When the reaction Ti(N(CH3)2)2Cl2* → Ti(CH3NCH2)(N(CH3)2)Cl2* + H* on Al-terminated γ-TiAl(110) precovered with 3.7 CH3CH(CH2)CH3 per nm² (A = 1.37 nm²) is calculated with harmonic transition-state theory on r2SCAN+rVV10//rev-vdW-DF2 (remark: the same calculation in rev-vdW-DF2 missed its lab check on clean surfaces' barriers; the surface itself rearranges; the barrier may be too high, as the path starts above the reactants' lowest state; the energy of spin polarization is rev-vdW-DF2's; the layer rearranges into a higher form than its reference, and a lower one may exist; may include a further rebuilding of the surface; the slab's lower magnetic state isn't used; may be too fast, as any rise to the separated fragments isn't counted), the log10 k_fwd (s⁻¹) at 200 °C is -9.0, the log10 k_fwd (s⁻¹) at 300 °C is -5.3 and the log10 k_fwd (s⁻¹) at 400 °C is -2.7.

We ran r2SCAN+rVV10 on a loss peak (mostly the O-H stretch of hydrogen-bonded OH bonded to Si; the lower in wavenumber of 2 such) in the infrared difference spectrum (after less before, reacting groups only, field normal to the surface, 20 cm-1 line width) of the step Zr-O-H* + HfCl4 → Zr-O-HfCl3* + HCl (earlier: ZrCl4 binds at O-H and loses Cl as HCl, then H2O replaces the grafted group's Cl with OH, releasing HCl (three times)) on α-cristobalite SiO2(101) surface with 4.9 single silanol groups per nm² (simulation cell of 1.6 nm²) (remark: not checked against measurements; the product may have lower forms) and found that its IR band strength lost per cell, taken as that of one line with the same peak amplitude is 95 km/mol.

When a Cl atom (in Cl3Mo; bonded to Mo, and to Ti of the surface; one of 2 alike) of reacted MoCl5 (split into Cl3Mo (on Si and Ti) and 2 × Cl (on Ti)) on clean (001) face of TiSi2 in the C54 structure (0.64 nm⁻² coverage) is calculated with RPBE ΔSCF on r2SCAN+rVV10 geometries (remark: not checked against measurements; the thin slab distorts; the surface is metastable, as it has a lower form; may be in another magnetic state; other products may be lower), the Cl 2p3/2 BE shift (after adding the work function of the surface without adsorbates, reference: Cl attached to H in HCl vapor) is -5.00 eV.

When the gas-phase protolysis Pt(CH3)2(cod) + HBr → Pt(CH3)(cod)Br + CH4 (cod: 1,5-cyclooctadiene) is calculated with ωB97X-D3(BJ), the d(Pt–Br) of the new bond in the first product is 2.43 angstrom, the MBO of the newly formed Pt–Br bond in product 1 is 0.76, the Hirshfeld partial charge on the Pt atom of the first product is 0.37 e, the r(H–C) for the bond formed in the second product is 1.10 angstrom and the MBO of the newly formed H–C bond in product 2 is 1.00.

We ran HSE06 hybrid DFT on near-interfacial O_i defect in an a-SiO2/a-InGaZnO4 stack (1.8 Å into the amorphous InGaZnO4 from interface 1, bonded to 1 In + 1 Si + 1 Zn at charge +2, bonded to 1 In + 1 Si + 1 Zn at charge -2, Fermi level at the VBM of amorphous InGaZnO4, against O2 molecules) (remark: one site in one model; the defect moves or rebonds away from this site; not converged with the cell's size; not checked against measurements) and found that its defect formation energy in charge state +1 is -0.73 eV and its defect formation energy in charge state 0 is 0.92 eV.

We ran ωB97X-D3(BJ) on RhF6 + SiH3N(CH3)2 → Rh(N(CH3)2)F5 + SiH3F (ligand exchange, gas phase) and found that its ΔS‡_quartet at 298 K and 1 bar versus separated reactants is -135.3 J/(mol K) and its ΔZPE‡ (quartet path, from separated reactants) is -3.8 kJ mol⁻¹.

We ran r2SCAN+rVV10 on GaN (wurtzite), Zn content 8.33% and Ge content 8.33% of cation sites (stress-free, one Ga40Zn4Ge4N48 SQS, homogeneous ferroelectric reversal along the path through the layered-hexagonal nonpolar reference) (remark: not checked against measurements) and found that its ferroelectric switching barrier is 455.0 meV per formula unit, its ΔE(reversed − initial), same dopant site occupancy is 0.9 meV per formula unit and its half the switched polarization along c is 134.2 μC cm⁻².

When the reaction 5 MoOCl4(g) + 13/3 Si3H8(g) → Mo5Si3(s) + 5 SiCl4(g) + 5 SiO(g) + 52/3 H2(g) is calculated with r2SCAN+rVV10//rev-vdW-DF2 (remark: this method missed its lab check, putting depositions too far uphill), the ΔE_rxn (electronic) is -9.05 eV, the thermodynamic driving force as ΔG of reaction at 200 °C, each gas at 1 bar is -19.03 eV, the thermodynamic driving force as ΔG of reaction at 300 °C, each gas at 1 bar is -20.90 eV and the thermodynamic driving force as ΔG of reaction at 400 °C, each gas at 1 bar is -22.79 eV.